Calculated properties

| Crystal | Space group | Method | Remark | Formation energy [eV per atom] |
|---|---|---|---|---|
| Nb2Ni5Pd5 | Pmmm | DFT-PBEsol | - | -0.24 |
| InTe2 | C2/m | DFT (LDA) | doubtful: it includes the strain energy of another functional's geometry | -0.17 |
| SnTiH6 | Fm-3m | DFT-r2SCAN | - | 0.34 |
| YAu2Ga2 | P4/nmm | SevenNet-0 (machine-learned potential) | - | -0.63 |